Computed values

With PBEsol, we obtain for triclinic Ag2AlAsS4 (P1) a conduction-band effective mass of 0.46 mₑ.

Calculations on triclinic Br2ClY (P1) with rVV10 (remark: doubtful) yield a conduction-band effective mass of 1.67 mₑ.